Computed values

monoclinic C11H16O6 (space group P2_1) by r²SCAN+rVV10 -> mean electron effective mass 3.10 m_e